Computed values

With r2SCAN ΔSCF on r2SCAN+rVV10 geometries, we obtain for an F atom (in F3Si; bonded to Si; one of 2 alike) of reacted SiF4 (split into F3Si (on Hf and O) and F (on Hf)) on bare (001) surface of monoclinic HfO2 (coverage 0.95 × 10¹⁴ cm⁻²) (remark: its lab check passed, but had no case like this; the surface is metastable, as it has a lower form; other products may be lower) an EB(F 1s) (adsorbate-free surface E_vac = 0, calibrated to one experimental line) of 693.18 eV.